{"compound": "CMn₆W₆", "space_group": "Fd3̄m, No. 227", "method": "r2SCAN", "largest magnetic moment from the spin density integrated over an atomic sphere [μ_B]": 2.51, "average spin splitting within 1 eV below the valence band maximum [eV]": 0.057, "average spin splitting in the lowest 1 eV of unoccupied states [eV]": 0.045, "maximal spin polarization P of the charge current [%]": 17, "relative energy of the lowest-lying non-altermagnetic spin structure (lowest altermagnet taken as zero) [meV per magnetic atom]": 11}